DFT results

Sc₂O₃ (amorphous), one He atom, at one cell's bottleneck, in a ring of 5 Sc and 5 O atoms, centred 1.62 Å from the nearest atom of the undisturbed glass, closest contact He to O 2.03 Å | r2SCAN+rVV10 (remark: a learned potential made the glass; bonds of the glass change) | length of the diffusive jump over the energy barrier: 2.9 Å | maximum host-atom displacement between the endpoints of the migration step: 0.2 Å | migration energy E_m for that individual jump from its shallower side, computed with coarser settings: 0.81 eV | activation energy for that single hop out of the deeper well (coarser computational settings): 1.17 eV
TiSi₂O₆ (amorphous), one CO molecule, at one cell's bottleneck, in a ring of 3 Ti, 4 Si and 7 O atoms, centred 1.93 Å from the nearest atom of the undisturbed glass, closest contact C to O 2.40 Å | r2SCAN+rVV10 (remark: a learned potential made the glass) | length of the diffusive jump over the energy barrier: 5.2 Å | maximum host-atom displacement between the endpoints of the migration step: 0.2 Å | migration energy E_m for that individual jump from its shallower side, computed with coarser settings: 0.66 eV | activation energy for that single hop out of the deeper well (coarser computational settings): 1.16 eV